A two-dimensional crystal of BiSbSTe$_{2}$ (R3m) (2 layers) was studied in PBE+D3(BJ), where its calculated band gap equals 0.4 eV.